## TaPtCu4 (space group F-43m)
r2SCAN meta-GGA results
distance between nearest copper atoms: 2.38 Å
minimum platinum–copper bond distance d<sub>min</sub>: 2.79 Å
minimum tantalum–copper bond distance d<sub>min</sub>: 2.79 Å

## tetragonal Pt<sub>5</sub>GeAs (space group P4/mmm)
r2SCAN meta-GGA results
partial DOS of Pt 5d states at E<sub>F</sub> per eV and Pt atom: 0.46
partial DOS of Ge 4s states at E<sub>F</sub> per eV and Ge atom: 0.28
partial DOS of Ge 4p states at E<sub>F</sub> per eV and Ge atom: 0.44
partial DOS of As 4s states at E<sub>F</sub> per eV and As atom: 0.29
partial DOS of As 4p states at E<sub>F</sub> per eV and As atom: 0.17

## orthorhombic Sn<sub>4</sub>Ag<sub>4</sub>Y<sub>2</sub>La (space group Immm)
r2SCAN meta-GGA results
n(Ag 4d) per atom summed over filled states: 9.8
occupied Ag 4d band centre relative to E<sub>F</sub>: -5.22 eV
n(Sn 5s) per atom summed over filled states: 1.4
occupied Sn 5s band centre relative to E<sub>F</sub>: -7.74 eV
n(Sn 5p) per atom summed over filled states: 3.2
occupied Sn 5p band centre relative to E<sub>F</sub>: -2.53 eV

## podlesnoite (BaCa<sub>2</sub>C<sub>2</sub>O<sub>6</sub>F<sub>2</sub>)
r2SCAN meta-GGA results
magnitude of the Ca quadrupole coupling constant: 1.63 MHz
highest nuclear quadrupole resonance frequency of calcium: 0.340 MHz
electric field gradient (EFG) V<sub>zz</sub> at carbon nuclei: 3.09 ×10²¹ V/m²
electric field gradient asymmetry η at the carbon nucleus: 0.07
electric field gradient (EFG) V<sub>zz</sub> at fluorine nuclei: 1.00 ×10²¹ V/m²
electric field gradient asymmetry η at the fluorine nucleus: 0.43

## orthorhombic Ir<sub>7</sub>Ru<sub>3</sub>Fe<sub>2</sub> (space group Fmmm)
r2SCAN meta-GGA results
formation energy per atom: -0.05 eV per atom

## orthorhombic Al<sub>4</sub>GaAg<sub>5</sub>Ba<sub>2</sub> (space group Amm2)
r2SCAN meta-GGA results
partial DOS of Ba 5d states at E<sub>F</sub> per eV and Ba atom: 0.60
partial DOS of Ag 4d states at E<sub>F</sub> per eV and Ag atom: 0.043
partial DOS of Ga 4s states at E<sub>F</sub> per eV and Ga atom: 0.056
partial DOS of Ga 4p states at E<sub>F</sub> per eV and Ga atom: 0.35
partial DOS of Al 3p states at E<sub>F</sub> per eV and Al atom: 0.33

## Sm3Co3Ga (space group Cmcm)
r2SCAN meta-GGA results
remark: metallic, and in good metals electrons carry most of the heat
Pugh's ratio B/G: 3.35
speed of sound (longitudinal): 3.53 km/s
transverse speed of sound: 1.63 km/s
average elastic wave velocity v<sub>m</sub>: 1.84 km/s
Debye temperature θ<sub>D</sub>: 201 K
minimum lattice thermal conductivity κ<sub>min</sub>: 0.51 W m-1 K-1

## tetragonal AlIr<sub>2</sub>Fe<sub>4</sub>Si (space group P-4m2)
r2SCAN meta-GGA results
absorption cross section per particle volume (C<sub>abs</sub>/V) for a small sphere immersed in water, 400 to 700 nm: 15 μm²/μm³
absorption cross section per particle volume (C<sub>abs</sub>/V) for a small sphere immersed in water, 700 to 1350 nm: 5.2 μm²/μm³

## orthorhombic SiSe (space group Imma)
r2SCAN+rVV10 results
m<sub>dh</sub>*: 0.80 mₑ
N<sub>v</sub> at room temperature: 1.8e+19 cm^-3
energy separation ΔE to the next valence band: 2.16 eV

## Sr2Ag4InBi3 (space group P-4m2)
r2SCAN+rVV10 results
atomic volume: 26.9 Å^3/atom

## tetragonal Sn<sub>4</sub>Al<sub>3</sub>MgBa<sub>2</sub> (space group P-4m2)
r2SCAN meta-GGA results
reflectance at a wavelength of 450 nm: 59 %
reflectance at a wavelength of 550 nm: 56 %
reflectance at a wavelength of 633 nm: 53 %
reflectance at a wavelength of 650 nm: 52 %

## orthorhombic ZnNiMg (space group Imma)
r2SCAN meta-GGA results
elastic constant C<sub>11</sub>: 187 GPa
elastic constant C<sub>12</sub>: 47.9 GPa
elastic constant C<sub>13</sub>: 80.1 GPa
elastic constant C<sub>22</sub>: 198 GPa
elastic constant C<sub>23</sub>: 75.1 GPa
elastic constant C<sub>33</sub>: 175 GPa